Calculated properties

crystal	symmetry	case	theory	remark	result
GeAs4Te7	P-3m1, no. 164	(10-12)-oriented surface	r²SCAN+D4	-	surface energy 0.33 J/m2
Cu2CdSnTe2Se2	Fmm2, no. 42	-	HSE06 hybrid DFT	-	energy of formation -0.41 eV/atom
Pr5GeSi2	I4/mcm, no. 140	-	r²SCAN, for the best-conducting or the mean polarisation	above a zero of ε1 at 1.22 eV that is too damped to count	energy of the lowest plasmon for the best-conducting or the mean polarisation 13.51 eV
Sc7C2Cl10	C2/m, no. 12	-	r2SCAN meta-GGA	-	bulk modulus 35 GPa
Cu2CdGeTe2S2	C2, no. 5	(001)-oriented surface	r2SCAN meta-GGA	-	surface energy 0.40 J/m2
SrNiSn	P21/c, no. 14	-	r2SCAN meta-GGA	-	shear modulus 24 GPa; Young's modulus 63 GPa
Ta3W	Immm, no. 71	-	the Boltzmann equation for a metal (on r²SCAN's electron-phonon coupling, with PBEsol's spin-orbit correction)	-	mean free path of electrons at 300 K in r2SCAN, with any correction for spin-orbit coupling 6.0 nm; phonon-limited resistivity at 300 K in r2SCAN, with any correction for spin-orbit coupling 13.13 μΩ cm; resistivity at 300 K of a square wire 8 nm wide in r2SCAN, with any correction for spin-orbit coupling 15.3 μΩ cm; Drude lifetime of the electrons at 300 K in r2SCAN, with any correction for spin-orbit coupling 8.8 fs; ratio of the highest to the lowest resistivity by direction 2.04; phonon-limited resistivity at 300 K along the best direction 9.60 μΩ cm
Y6CN2	C2/m	(10-1) surface	r2SCAN meta-GGA	-	work function 2.51 eV
Y2SeCl2	R-3m, no. 166	-	r²SCAN+D4	-	bulk modulus 27 GPa
Ni5Pd4	I4/mmm, no. 139	-	r2SCAN meta-GGA	-	energy of formation 0.02 eV/atom
BaPd2Bi	Pnma	(100) surface	r2SCAN meta-GGA	-	work function 2.44 eV
PdP4	P21/c, no. 14	-	r2SCAN meta-GGA	-	volume 17.0 Å³/atom
LaNi3In6	Pmmn	-	Meep, on r²SCAN	-	wire-grid extinction ratio at 193 nm 11.0 dB; wire-grid transmittance at 193 nm 28 %
LiNbO3-type FeScO3	-	-	r²SCAN+U	without LO-TO splitting	top optical phonon 649 cm-1
Cs2NaVO4	P21/m, no. 11	-	r²SCAN+rVV10, quasi-harmonic to first order	-	mean linear thermal expansion at 300 K by r2SCAN 22.1 10⁻⁶/K; mean Grüneisen parameter at 300 K by r2SCAN 1.44; thermal pressure coefficient at 300 K by r2SCAN 2.56 MPa/K
ordered Mg0.25Hg0.25Cd0.5Se	I-42m, no. 121	-	r²SCAN+rVV10	-	volume 27.9 Å³/atom
Zr5Pb3Si	P63/mcm	-	r2SCAN meta-GGA	-	phonon-limited resistivity at 300 K along the best direction in r2SCAN 37.42 μΩ cm
Sc3Ti5N8	R-3m, no. 166	-	anisotropic Eliashberg theory in r²SCAN	-	superconducting temperature by anisotropic Eliashberg theory in r2SCAN, with any correction for spin-orbit coupling 4.4 K
NdZnAsO	P4/nmm, no. 129	(101)-oriented surface	r2SCAN meta-GGA	-	surface energy 0.92 J/m2
ordered ZnSiSb0.5As1.5	C2, no. 5	-	strained cells' levels (r²SCAN, without spin-orbit coupling)	-	electrons' deformation potential 3.2 eV
HgI7	P-1	-	r²SCAN+rVV10	-	bulk modulus 13 GPa
MoIr2	Pnma, no. 62	-	r2SCAN meta-GGA	-	density 18.30 g/cm³; energy above competing phases -8 meV/atom; cohesive energy 6.99 eV/atom; states at Fermi level 0.39 per eV per atom
thorium oxide sulfide	P4/nmm, no. 129	-	r²SCAN, from the elastic constants	-	longitudinal sound speed of a polycrystal 5.20 km/s; shear sound speed of a polycrystal 2.80 km/s; Debye temperature from the elastic constants 356 K
NiAuBi2	P-3m1, no. 164	-	DFT-LDA	-	bulk modulus 105 GPa